First-principles data

Within vdW-DF-cx, ordered BiI0.5Br0.5 (C2/m) (remark: doubtful: it includes the strain energy of another functional's geometry) is found to have an energy relative to the composition-weighted average of BiI and BiBr in their C2/m forms of 3.410 meV atom⁻¹. Within LDA, a sheet of Ca1 I1 Ni1 P1 (R3m) (1-layer slab) is found to have an enthalpy of formation of -0.81 eV/atom. Within r2SCAN, Ni substituting for Co (Ni_{Co}) in Co1 Fe3 (R-3m) (20% Ni substitution) is found to have a density of electronic states g(E) within roughly 0.4 eV on either side of the Fermi level of 0.467 states/eV per atom, a spin polarization around the Fermi energy of -40.61 %, a total magnetization of the cell of 47.35 μ_B and a maximum spin magnetic moment on a single atom of 2.681 μ_B. Ge substituting for Al (Ge_{Al}) in Al1 B1 N2 (P-4m2) (-1% biaxial strain in the (001) plane (indexed on the ordered cell), 1 in 8) was studied in MACE-MPA-0 (machine-learned potential), where its substitution energy equals 3.00 eV.